{"formula": "VCrCo6", "sg": "P-6m2", "xc": "r2SCAN-L", "density of states within about 0.2 eV of the Fermi level [states/eV per atom]": 0.992}
{"formula": "RbAg3I6", "sg": "Cmmm", "case": "P = 1.5 GPa", "xc": "r²SCAN", "density of states within about 0.2 eV of the Fermi level [states/eV per atom]": 0.393}
{"formula": "Ba2CoAuN", "sg": "P4/mmm", "xc": "vdW-DF-cx", "density of states within about 0.2 eV of the Fermi level [states/eV per atom]": 0.475}
{"formula": "Hf3Ti3CoSeS", "sg": "P-6", "case": "biaxial ε∥ = -1.6%, (0001) plane", "xc": "r2SCAN+SOC", "density of states within about 0.2 eV of the Fermi level [states/eV per atom]": 0.597, "mean in-plane stress, positive in tension [GPa]": -4.166}
{"formula": "MgAuAs", "sg": "P63/mmc", "xc": "v2-sregTM", "remark": "doubtful", "density of states within about 0.2 eV of the Fermi level [states/eV per atom]": 0.248}
{"formula": "Mg4ScAg5", "sg": "P4/mmm", "xc": "TM", "density of states within about 0.2 eV of the Fermi level [states/eV per atom]": 0.417}
{"formula": "Ti2Rh", "sg": "I4/mmm", "case": "-3% uniaxial strain parallel to [001]", "xc": "revTPSS", "density of states within about 0.2 eV of the Fermi level [states/eV per atom]": 0.508, "mean Fermi velocity [10⁵ m/s]": 3.871}
{"formula": "Cr8Al", "sg": "I4/mmm", "case": "-0.5% uniaxial strain parallel to [001]", "xc": "r²SCAN", "density of states within about 0.2 eV of the Fermi level [states/eV per atom]": 0.676, "energy relative to the unstrained cell [meV/atom]": 0.353, "uniaxial stress, positive in tension [GPa]": -2.149}
{"formula": "Mo7RhNi2", "sg": "P3m1", "case": "on the lattice of Ru7RhNi2", "xc": "r²SCAN", "density of states within about 0.2 eV of the Fermi level [states/eV per atom]": 0.904}
{"formula": "Si3Se4", "sg": "C2/m", "xc": "HSE06", "density of states within about 0.2 eV of the Fermi level [states/eV per atom]": 0.234}
{"formula": "PdAuCu3", "sg": "C2/c", "case": "applied [010]–[100] shear of +3%", "xc": "LDA", "density of states within about 0.2 eV of the Fermi level [states/eV per atom]": 0.302}
{"formula": "CdV2Se4", "sg": "C2/m", "xc": "GGA-PBEsol", "density of states within about 0.2 eV of the Fermi level [states/eV per atom]": 0.462}
{"formula": "TiPbSe", "sg": "P4/nmm", "case": "on the lattice of TiGeSe", "xc": "BEEF-vdW", "density of states within about 0.2 eV of the Fermi level [states/eV per atom]": 0.487}
{"formula": "V3Fe", "sg": "Pm-3n", "xc": "r²SCAN", "density of states within about 0.2 eV of the Fermi level [states/eV per atom]": 0.760, "shear modulus (Hill average) [GPa]": 95.73, "Young's modulus (Hill average) [GPa]": 252.4, "elastic constant C11 [GPa]": 418.0, "elastic constant C12 [GPa]": 138.2, "elastic constant C44 [GPa]": 73.95}
{"formula": "ZrPd3", "sg": "Pm-3m", "case": "on the lattice of YPd3", "xc": "LDA", "density of states within about 0.2 eV of the Fermi level [states/eV per atom]": 0.451, "mean Fermi velocity [10⁵ m/s]": 2.398}
{"formula": "CsTlTaCl6", "sg": "P3m1", "xc": "GGA-PBEsol", "density of states within about 0.2 eV of the Fermi level [states/eV per atom]": 0.995}